First-principles data

CdTe, biaxial ε∥ = -1.2%, (001) plane; WC; calculated band gap Eg 0.60 eV [measured: unstrained CdTe (zincblende, F-43m): band gap 1.43 eV (298 K)]